## amorphous InGaZnO4 of low density (5.24 g/cm³), O atom (bonded to 1 In, 1 Ga and 1 Zn; 3.09 Å from the defect) at an O vacancy holding one H (charge +1; as H on metal; the missing O was bonded to 2 In, 1 Ga and 1 Zn; nearest metals Ga at 1.8 Å, Zn at 2.0 Å, In at 2.5 Å, In at 3.1 Å and In at 3.7 Å)
HSE06 on r2SCAN geometries results
remark: such values missed their lab check; a learned potential made the glass
¹⁷O C_Q: 5.50 MHz